Computed values

amorphous mixed oxide of indium, gallium and zinc in the atomic proportions 3:1:1, In atom (bonded to 5 O at 2.12 to 2.22 Å), non-defective cell, melt-quench realization 5; r²SCAN with semicore states (remark: such values missed their lab check, which had only other elements; a learned potential made the glass); quadrupole coupling C_Q of ¹¹⁵In: -217 MHz
amorphous InGaO_x (In/Ga = 2/1), In atom (bonded to 5 O; 3.10 Å from the defect) at interstitial H (charge -1; as a hydroxyl; nearest metals Ga at 2.5 Å, In at 2.7 Å, In at 2.8 Å, In at 3.0 Å and In at 3.1 Å); r²SCAN (remark: such values missed their lab check, which had only other elements; a learned potential made the glass; it may ionize in a larger cell; metals trap two of the electrons, and in HSE06 such forms are almost never as stable as charge +1; includes a lasting rearrangement of the glass); quadrupole coupling C_Q of ¹¹⁵In: -165 MHz; field-gradient asymmetry η: 0.28
amorphous InZnO_x (In/Zn = 5/1), In atom (bonded to 5 O; 3.64 Å from the defect) at an O vacancy holding one H (charge -1; as H on metal; the missing O was bonded to 3 In; nearest metals In at 1.8 Å, In at 2.1 Å, In at 2.4 Å, In at 3.4 Å and In at 3.6 Å); r²SCAN (remark: such values missed their lab check, which had only other elements; a learned potential made the glass; it may ionize in a larger cell; metals trap two of the electrons, and in HSE06 such forms are almost never as stable as charge +1; the sign means little, as η is near 1); quadrupole coupling C_Q of ¹¹⁵In: -152 MHz; field-gradient asymmetry η: 0.99
amorphous InZnO_x (In/Zn = 2/1), In atom (bonded to 6 O; 3.50 Å from the defect) at an O vacancy holding one H (charge -1; as H on metal; the missing O was bonded to 3 In; nearest metals In at 1.7 Å, In at 2.3 Å, In at 2.5 Å, In at 3.0 Å and In at 3.0 Å); r²SCAN (remark: such values missed their lab check, which had only other elements; a learned potential made the glass; the structure isn't a minimum in HSE06; it may ionize in a larger cell; metals trap two of the electrons, and in HSE06 such forms are almost never as stable as charge +1; the sign means little, as η is near 1); quadrupole coupling C_Q of ¹¹⁵In: -240 MHz; field-gradient asymmetry η: 0.93
amorphous mixed oxide of indium, gallium and zinc in the atomic proportions 2:1:2, In atom (neighbours O at 2.08, 2.26, 2.27, 2.28 and 2.31 Å; H at 1.83 Å; nearest metal Ga at 3.22 Å; 1.83 Å from the defect) at interstitial H (charge -1; as H on metal; nearest metals In at 1.8 Å, In at 2.2 Å, Ga at 2.7 Å, Zn at 2.8 Å and Ga at 2.9 Å); HSE06 on r²SCAN geometries (remark: such values missed their lab check, which had only other elements; a learned potential made the glass; usually not the lowest form at this charge); quadrupole coupling C_Q of ¹¹⁵In: -214 MHz; field-gradient asymmetry η: 0.78
amorphous In-Ga-Zn oxide (In:Ga:Zn = 10:1:1), In atom (bonded to 5 O; 3.19 Å from the defect) at an O vacancy holding one H (charge +1; as H on metal; the missing O was bonded to 2 In and 1 Ga; nearest metals In at 1.8 Å, In at 2.2 Å, Ga at 2.8 Å, In at 3.2 Å and In at 3.6 Å); HSE06 on r²SCAN geometries (remark: such values missed their lab check, which had only other elements; a learned potential made the glass); quadrupole coupling C_Q of ¹¹⁵In: -310 MHz
amorphous InGaO_x (In/Ga = 3/1), In atom (bonded to 6 O at 2.18 to 2.36 Å), non-defective cell, melt-quench realization 8; LAK on r²SCAN geometries (remark: such values missed their lab check, which had only other elements; a learned potential made the glass); quadrupole coupling C_Q of ¹¹⁵In: -132 MHz
amorphous In-Ga-Zn oxide (In:Ga:Zn = 5:1:6), In atom (bonded to 6 O; to 5 O without the defect; 3.66 Å from the defect) at an O vacancy (charge 0; the missing O was bonded to 4 Zn; nearest metals Zn at 1.5 Å, Zn at 1.6 Å, Zn at 1.7 Å, Zn at 2.9 Å and Zn at 3.2 Å); LAK on r²SCAN geometries (remark: such values missed their lab check, which had only other elements; a learned potential made the glass); quadrupole coupling C_Q of ¹¹⁵In: 282 MHz
amorphous mixed oxide of indium, gallium and zinc in the atomic proportions 3:2:1, In atom (bonded to 6 O; 3.61 Å from the defect) at interstitial H (charge -1; as a hydroxyl; nearest metals Ga at 2.4 Å, In at 2.7 Å, Ga at 2.8 Å, Ga at 3.0 Å and Ga at 3.0 Å); r²SCAN (remark: such values missed their lab check, which had only other elements; a learned potential made the glass; metals trap two of the electrons, and in HSE06 such forms are almost never as stable as charge +1); quadrupole coupling C_Q of ¹¹⁵In: -286 MHz; field-gradient asymmetry η: 0.25